Calculated properties

compound, space group, case, functional, cell length a [Å], cell parameter along the b axis [Å], lattice parameter c [Å], mean dopant–neighbour distance over the 3 closest atoms [Å], volume change per atom [%]
In4Al2N5P, Cm, "Ge substituting for Al (site 2 of 2), 1 in 4", PBEsol, 18.38, 3.445, 5.769, 1.968, 1.272